{"formula": "WMoO6", "sg": "P4/mmm", "case": "at 5 GPa", "xc": "DFT-PBEsol", "density of states within about 0.2 eV of the Fermi level [states/eV per atom]": 0.173}
{"formula": "Ni2Co2RuSi10", "sg": "R3m", "xc": "vdW-DF-C09", "calculated band gap [eV]": 0.00}
{"formula": "NbYSe4", "sg": "I4_1/a", "xc": "DFT-r2SCAN", "mean electron mass [m_e]": 1.05}
{"formula": "TaNbMoS6", "sg": "Cm", "xc": "PET-MAD-S 1.6 (machine-learned potential)", "remark": "doubtful: it includes the strain energy of another functional's geometry", "energy of formation [eV/atom]": -1.09}
{"formula": "Am2O2BrCl", "sg": "P4mm", "case": "(100) plane strained biaxially by +1%", "xc": "DFT-PBEsol", "lattice constant c [Å]": 7.153, "density [g/cm³]": 9.493, "mean distance to the nearest neighbour [Å]": 2.562, "shortest distance from Br to its first shell of neighbours [Å]": 3.177, "longest distance from Br to its first shell of neighbours [Å]": 3.417, "strain normal to the (100) plane [%]": -0.726}
{"formula": "Ge4SSeTe2", "sg": "R3m", "case": "R3m order with 30% unlike pairs", "xc": "PET-MAD-S 1.6 (machine-learned potential)", "elastic constant C44 [GPa]": 31.97, "highest zone-centre vibration of the computed cell [cm⁻¹]": 247.2, "energy relative to the R3m order with 20% unlike pairs [meV/atom]": 0.118, "Poisson's ratio (Hill average)": 0.209, "longitudinal speed of sound in a polycrystal [km/s]": 3.333, "transverse speed of sound in a polycrystal [km/s]": 2.020}
{"formula": "PaAsTe", "sg": "P4/nmm", "xc": "DFT-PBEsol", "density of states within about 0.2 eV of the Fermi level [states/eV per atom]": 1.443, "shear modulus (Hill average) [GPa]": 40.98, "Young's modulus (Hill average) [GPa]": 106.9, "elastic constant C11 [GPa]": 133.7, "elastic constant C12 [GPa]": 67.50, "elastic constant C13 [GPa]": 70.95}
{"formula": "ReTiS3Se", "sg": "R3m", "xc": "HSE06+D3(BJ)", "calculated band gap [eV]": 0.00}